When the (100) surface of RbHS (Cmcm) (4.9 Å film) is calculated with hybrid DFT (HSE06), the vertical distance between the film's topmost and bottommost nuclei is 4.209 angstrom and the minimum interatomic distance is 1.337 angstrom. When Na$_6$Rb$_3$Sb$_2$AsO$_{12}$ (I222, orthorhombic) is calculated with MACE-MPA-0 (machine-learned potential), the volume is 18 Å^3/atom. We ran N12-SX on a 2D form of ruthenium indium iodide (RuInI$_6$) (C2, monoclinic) (1 layer) and found that its electron affinity χ is 5.1 eV. We ran DFT (LDA) on the (10-10) surface of Sc3CoAl3Sn2 (P-62m) (12.0 Å film) and found that its near-Fermi-level density of states (DOS, window half-width ≈ 0.2 eV) is 0.577 states/eV per atom.